Calculated properties

CaRhZn₄ (space group Pmma, orthorhombic) by DFT (r2SCAN) => mean Bader basin volume (Ca) 14.2 Å³, mean Bader basin volume (Rh) 20.5 Å³, mean Bader basin volume (Zn) 17.9 Å³